the third transition state in the aqueous cleavage of the B-O bond of B(OH)2-OSi(OH)3 (a cluster model of borosilicate glass) by HF, no further explicit waters, etchant at 1 mol/L, associative path; at this point: B-O breaks and H transfer by ωB97M-V/SMD//B3LYP-D4 → B-O Wiberg bond order (bond to the leaving group) 0.55, intrinsic atomic orbital charge on the central B 1.01 e, intrinsic atomic orbital charge on the leaving O -0.86 e
first transition state in the aqueous cleavage of the B-O bond of B(OH)F-OSi(OH)3 (a cluster model of borosilicate glass) by OH⁻ with N(CH3)4⁺, 3 further explicit waters, etchant at 1 mol/L, its parts already together, associative path; at this point: B-O forms and H transfer by ωB97M-V/SMD//B3LYP-D4 → B-O Wiberg bond order (bond to the leaving group) 0.95, intrinsic atomic orbital charge on the central B 0.99 e, intrinsic atomic orbital charge on the leaving O -0.89 e, B-O Wiberg bond order (forming bond) 0.24
the first transition state in the aqueous cleavage of the B-O bond of B(OH)2-OSi(OH)3 (a cluster model of borosilicate glass) by water, 4 further explicit waters, in pure water, associative path; at this point: B-O forms by ωB97M-V/SMD//B3LYP-D4 → B-O Wiberg bond order (bond to the leaving group) 0.91, intrinsic atomic orbital charge on the central B 0.92 e, intrinsic atomic orbital charge on the leaving O -0.87 e, B-O Wiberg bond order (forming bond) 0.26